Formula, Space group, Case, Theory, Result
Cs3LiAg2Te3, No. 156, start: r²SCAN, GW (G₀W₀@r2SCAN), calculated band gap 1.85 eV
SrAlO(BO3), No. 56, temperature: 300, r2SCAN, lattice thermal conductivity in its best direction at 300 K by the Boltzmann equation in r2SCAN 3.49 W/(m K); mean lattice thermal conductivity with one isotope of each element at 300 K by the Boltzmann equation in r2SCAN 2.53 W/(m K); share of the heat-carrying phonons' scattering that is by four-phonon collisions at 300 K by the Boltzmann equation in r2SCAN 17 %; free path beyond which half of the heat is carried at 300 K by the Boltzmann equation in r2SCAN 16.3 nm
CsNa2BP2, I4/mmm, -, DD-RSH-CAM with spin-orbit coupling, calculated excess of the least direct gap over the band gap by DD-RSH-CAM 0.09 eV
SrAu3Ge, No. 107, -, r2SCAN, density 11.20 g/cm³; cohesive energy 3.72 eV/atom; states at Fermi level 0.39 per eV per atom